Computed values

According to r2SCAN+rVV10, the band of the up-and-down vibration of H bonded to three Mo (mixed with the in-plane vibration of H bonded to three Mo; 2 modes per cell) at the reacting site after the step H2 → H* + H* (H2 dissociates at a bond to H) on Mo(110)-(2×1)-O with O in threefold hollows at half-monolayer coverage (supercell cross-section 1.1 nm²) (remark: such values missed their lab check in r2SCAN+rVV10; the product may have lower forms) has a lowest harmonic frequency in the band of 1327 1/cm and a highest harmonic normal-mode frequency within the band of 1343 1/cm.
At the r2SCAN+rVV10 level, the band of the umbrella of CH3 bonded to Si (3 modes per cell) at the reacting site after the step O-H* + SiMe3(NMe2) → O-SiMe3* + HNMe2 on α-cristobalite SiO2(101) surface with 4.9 single silanol groups per nm² (supercell cross-section 1.6 nm²) (remark: such values missed their lab check in r2SCAN+rVV10; the product may have lower forms) shows a lowest harmonic frequency in the band of 1258 1/cm, a highest harmonic normal-mode frequency within the band of 1279 1/cm, a band position in the harmonic approximation with the electric vector perpendicular to the surface of 1277 1/cm and a ν̃_harm for in-plane polarised light of 1266 1/cm.
At the r2SCAN+rVV10 level, the band of the C-C stretch of CH3 bonded to C (mixed with the rock of CH3 bonded to C; skeletal bend at C bonded to three C and N; the highest in wavenumber of 3 such; 4 modes per cell) at the reacting site after the step Si-H* + Mo(NtBu)2(NMe2)2 → Si-Mo(NtBu)2(NMe2)* + HNMe2 on H/Si(100)-(2×1) at 1 ML coverage (one H on each dimerized Si) (supercell cross-section 1.2 nm²) (remark: the product may have lower forms) shows a lowest harmonic frequency in the band of 1224 1/cm, a highest harmonic normal-mode frequency within the band of 1233 1/cm, a band position in the harmonic approximation with the electric vector perpendicular to the surface of 1224 1/cm and a ν̃_harm for in-plane polarised light of 1230 1/cm.
At the r2SCAN+rVV10 level, the band of the Si-N stretch of NH2 bonded to Si (mixed with the motion of the slab's own bonds; rock of NH2 bonded to Si; 8 modes per cell) at the reacting site after the step N-H* + MoCl5 → N-MoCl4* + HCl on β-Si3N4(0001) with surface densities of 6.0 nm⁻² for NH2 and 6.0 nm⁻² for NH (supercell cross-section 1.5 nm²) (remark: such values missed their lab check in r2SCAN+rVV10; other bonds also changed, which the equation doesn't show; the product may have lower forms) shows a lowest harmonic frequency in the band of 856 1/cm and a highest harmonic normal-mode frequency within the band of 901 1/cm.
At the r2SCAN+rVV10 level, the band of the antisymmetric deformation of CH3 bonded to Al (2 modes per cell) at the reacting site after the step AlMe2(OiPr) → AlMe(OiPr)* + Me* on bare Ru(0001) (1.0 nm² cell) (remark: such values missed their lab check in r2SCAN+rVV10; the product may have lower forms) shows a lowest harmonic frequency in the band of 1425 1/cm and a highest harmonic normal-mode frequency within the band of 1432 1/cm.
At the r2SCAN+rVV10 level, the band of the bend of OH bonded to two Al (2 modes per cell) at the reacting site before the step O-H* + O-Hf(OH)3* → (O)2Hf(OH)2* + H2O (earlier: HfCl4 binds at O-H and loses Cl as HCl, then H2O replaces the grafted group's Cl with OH, releasing HCl (three times)) on (0001)-oriented α-Al2O3 with a hydroxylated surface (15.3 bridging OH sites/nm²) (supercell cross-section 1.4 nm²) (remark: such values missed their lab check in r2SCAN+rVV10) shows a lowest harmonic frequency in the band of 974 1/cm and a highest harmonic normal-mode frequency within the band of 1001 1/cm.
At the r2SCAN+rVV10 level, the band of the C-H stretch of CH bonded to two C and Ru (5 modes per cell) at the reacting site after the step RuCp2 → Ru(C5H5)* + C5H5* on bare Cu(111) (0.9 nm² cell) (remark: such values missed their lab check in r2SCAN+rVV10; the product may have lower forms) shows a lowest harmonic frequency in the band of 3203 1/cm and a highest harmonic normal-mode frequency within the band of 3232 1/cm.
At the r2SCAN+rVV10 level, the band of the rock of CH3 bonded to C (mixed with the twist of CH2 bonded to C and Zn; the lower in wavenumber of 2 such; 2 modes per cell) at the reacting site after the step O-H* + ZnEt2 → O-ZnEt* + C2H6 on amorphous InGaZnO4 surface carrying 6.9 × 10¹⁴ OH/cm² (supercell cross-section 1.2 nm²) (remark: such values missed their lab check in r2SCAN+rVV10; one small patch, and a learned potential made the glass; noisy force constants; the product may have lower forms) shows a lowest harmonic frequency in the band of 942 1/cm and a highest harmonic normal-mode frequency within the band of 960 1/cm.
At the r2SCAN+rVV10 level, the band of the skeletal bend at C bonded to three C and Ru (the 3rd highest in wavenumber of 3 such; 2 modes per cell) at the reacting site after the step Ru(dmbd)(CO)3 → Ru(dmbd)(CO)2* + CO* (dmbd = 2,3-dimethylbutadiene) on pristine W(110) slab (supercell cross-section 1.1 nm²) (remark: such values missed their lab check in r2SCAN+rVV10; the product may have lower forms) shows a lowest harmonic frequency in the band of 437 1/cm and a highest harmonic normal-mode frequency within the band of 447 1/cm.
According to r2SCAN+rVV10, the band of the antisymmetric Hf-N stretch of N bonded to two C and Hf (mixed with the rock of CH3 bonded to N; skeletal bend at N bonded to two C and Hf; 2 modes per cell) at the reacting site after the step O-H* + Hf(NMe2)4 → O-Hf(NMe2)3* + HNMe2 on OH/H-terminated AlN(10-10) (one OH on each surface Al, one H on each surface N) (supercell cross-section 0.9 nm²) (remark: noisy force constants; the product may have lower forms) has a lowest harmonic frequency in the band of 524 1/cm and a highest harmonic normal-mode frequency within the band of 528 1/cm.
According to r2SCAN+rVV10, the band of the rock of CH3 bonded to N (mixed with the antisymmetric N-C stretch of CH3 bonded to N; the 2nd highest in wavenumber of 3 such; 6 modes per cell) at the reacting site after the step Ti(NMe2)4 → Ti(NMe2)3* + NMe2* on pristine Ir(111) slab (supercell cross-section 1.0 nm²) (remark: such values missed their lab check in r2SCAN+rVV10; the product may have lower forms) has a lowest harmonic frequency in the band of 1129 1/cm and a highest harmonic normal-mode frequency within the band of 1147 1/cm.
At the r2SCAN+rVV10 level, the band of the bend of OH bonded to two Zr (mixed with the antisymmetric Zr-O stretch of OH bonded to two Zr; symmetric Zr-O stretch of OH bonded to two Zr; the 4th highest in wavenumber of 4 such; 5 modes per cell) on hydroxylated monoclinic ZrO2(001), with 7.5 bridging OH per nm² (1.1 nm² cell) (remark: such values missed their lab check in r2SCAN+rVV10; less sure, as it couples to atoms that were held) shows a lowest harmonic frequency in the band of 467 1/cm and a highest harmonic normal-mode frequency within the band of 507 1/cm.
According to r2SCAN+rVV10, the band of the bend of GeH bonded to Ge and two Si (2 modes per cell) at the reacting site before the step O-H* + SiMe3(NMe2) → O-SiMe3* + HNMe2 on Si0.5Ge0.5(100) surface with OH on the dimer Si and H on the dimer Ge, in a zigzag pattern along each row (supercell cross-section 1.2 nm²) (remark: one random arrangement of the alloy) has a lowest harmonic frequency in the band of 546 1/cm and a highest harmonic normal-mode frequency within the band of 568 1/cm.
At the r2SCAN+rVV10 level, the band of the bend of OH bonded to two Sr (mixed with the Ti-O stretch of OH bonded to two Sr and Ti; skeletal bend at OH bonded to two Sr and Ti; 5 modes per cell) on hydroxylated tetragonal SrTiO3(001), SrO-ended, with 3.3 OH that bridge two Sr and 3.3 lattice OH per nm² (supercell cross-section 1.2 nm²) (remark: such values missed their lab check in r2SCAN+rVV10; the real surface's full reconstruction is left out) shows a lowest harmonic frequency in the band of 452 1/cm and a highest harmonic normal-mode frequency within the band of 482 1/cm.
At the r2SCAN+rVV10 level, the band of the umbrella of CH3 bonded to N (2 modes per cell) at the reacting site after the step SiMe3* → SiMe2* + Me* (earlier: SiMe3(NMe2) dissociates at its bond to NMe2) on pristine Al(111) slab (supercell cross-section 1.1 nm²) (remark: such values missed their lab check in r2SCAN+rVV10; the product may have lower forms) shows a lowest harmonic frequency in the band of 1412 1/cm and a highest harmonic normal-mode frequency within the band of 1441 1/cm.